Calculated properties

[r²SCAN+rVV10 shifted to the HSE06 gap] mercury indium protactinium bromide HgIn2PaBr6 (C2, monoclinic): direct absorption at 589 nm = 16 per μm